Calculated properties

At the r2SCAN + T-matrix and Boltzmann transport level, Sn at a substitutional site (Sn_Ge) in germanium-I (with 1 × 10²⁰ cm⁻³ of charge-neutral defects) (remark: this method missed its lab check) shows a mean phonon-defect scattering rate from the mass change alone (0.5 THz) of 0.0045 ns⁻¹, a mean phonon-defect scattering rate from the mass change alone (1 THz) of 0.090 ns⁻¹, a mean phonon-defect scattering rate from the mass change alone (1.5 THz) of 0.79 ns⁻¹, a mean phonon-defect scattering rate from the mass change alone (2 THz) of 8.2 ns⁻¹, a mean phonon-defect scattering rate from the mass change alone (3 THz) of 8.0 ns⁻¹ and a mean phonon-defect scattering rate from the mass change alone (4 THz) of 2.8 ns⁻¹.

According to rev-vdW-DF2//r2SCAN+rVV10, the removal of one surface atom as NiCl2(g) on initially bare NiAl(110), after adsorbing 4.3 Cl per nm² (0.92 nm² cell) (remark: not checked against measurements; an upper bound) has a removal energy (at the easiest site found, with any ligands taken from the surface) of 4.26 eV.

According to HSE, a H interstitial defect (H_i) in B3 aluminium arsenide (lowest-energy configuration for each charge state) (remark: not checked against measurements) has a lowest principal value of the elastic dipole (positive if it expands the crystal) (charge +1, Fermi level at the valence band top) of 3.9 eV, a middle principal value of the elastic dipole (positive if it expands the crystal) (charge +1, Fermi level at the valence band top) of 3.9 eV and a highest principal value of the elastic dipole (positive if it expands the crystal) (charge +1, Fermi level at the valence band top) of 7.2 eV.

According to r2SCAN + spin-orbit coupling, CaNiN (calcium nickel nitride) [P4_2/mmc] (remark: not checked against measurements) has a Fermi surface area summed over both spins of 21.9 Å⁻², a mean Fermi velocity of 4.66 ×10⁵ m/s and a density of states at the Fermi level of 0.428 states/(eV atom).